At the DFT-r2SCAN level, Ni₂IrSb in P4/mmm, No. 123 shows a nearest neighbours (Ni–Ir) of 2.67 Å and a nearest neighbours (Ni–Sb) of 2.67 Å.
According to DFT-r2SCAN, TaV14Mo in Cmmm has a nearest neighbours (V–V) of 2.53 Å, a nearest neighbours (Ta–V) of 2.64 Å and a nearest neighbours (V–Mo) of 2.64 Å.
At the DFT-r2SCAN level, ScGaF₆ in Fm3̄m, No. 225 shows a nearest neighbours (Ga–F) of 1.88 Å and a nearest neighbours (Sc–F) of 2.01 Å.
According to DFT-r2SCAN, Nb₄Fe₂N in Fd3̄m, No. 227 has a nearest neighbours (Nb–N) of 2.18 Å and a nearest neighbours (Nb–Fe) of 2.52 Å.